Si(100)(2×1) with two H atoms per dimer (one on each Si), etch step F2(g) → F (on a further Si and a further Si) + F (on the site's own Si), with the surface's Si-Si parted (the first reaction of F2 near the Si-Si dimer bond of (*Si)2(*SiH)SiH; biaxially strained by +2%), supercell cross-section 1.23 nm² by r²SCAN+rVV10 → change in surface-normal dipole per cell with products adsorbed vs. the pre-reaction surface (outward positive) -0.11 e Å